Simulation summary

At the DFT (PBEsol) level, In6Ga2As4SbP3 [No. 42] shows a ΔEf of -0.19 eV atom⁻¹. According to MS2, a SbTeSe(100) slab [No. 12] (6.3 Å thick film) has a work function φ of 5.35 eV. According to TPSS, wolframite-type InTaO4 has a calculated widest gap in the density of states around EF of 3.831 eV and a calculated occupied-unoccupied gap of 3.831 eV. At the r2SCAN meta-GGA level, Gd substituting for Ag in trigonal silver fulminate (AgNCO) [R-3] (8.33% Gd) shows a M_tot per cell of 7 μB and a maximum spin magnetic moment on a single atom of 6.939 μB. At the rSCAN level, VMoSiGe3 [No. 8] shows a calculated band gap of 0.00 eV. At the HSE12 level, Ti2Pt2SSe7 [No. 156] shows a density of electronic states g(E) within roughly 0.4 eV on either side of the Fermi level of 0.101 states/eV per atom. At the EAM (force field) level, Pd2AuCu4 [No. 63] (remark: doubtful: it relaxed to a cell whose proportions differ from the given one's by over 8%) shows a bulk modulus of 142 GPa. At the r2SCAN meta-GGA level, a neutral Ru antisite on the Ta site (RuTa) in Hf3TaRu2 [No. 123] (supercell size: 24 atoms) shows a density of electronic states g(E) within roughly 0.4 eV on either side of the Fermi level of 0.588 states/eV per atom. At the r²SCAN+SOC level, the (001) surface of Mg2YAu [Cmcm] (12.0 Å film) shows a work function φ of 3.24 eV. At the HSE06 hybrid DFT level, a Bi substitutional on Te (BiTe) in a sheet of WSTe (1 out of 12) (remark: doubtful) shows a conduction band minimum below the vacuum level of 4.54 eV. In experiments on Si0.5Ge0.5 (alloy, amorphous), the optical gap is 1.43 eV (film, hydrogenated a-Si,Ge:H, about 50 at.% Ge, magnetron sputtered, Tauc plot). At the DFT-LDA level, a SiGe(010) slab [No. 11] (slab thickness 3.9 Å, H-passivated) shows a calculated band gap of 2.05 eV. According to HSEsol, a Sb substitutional on Te (SbTe) (next to 2 Ba and 2 La) in BaLa2Te4 [No. 63] (1 out of 16) has a calculated widest gap in the density of states around EF of 0.748 eV, a calculated occupied-unoccupied gap of 0.748 eV, a M_tot per cell of 1 μB and a maximum spin magnetic moment on a single atom of 0.488 μB.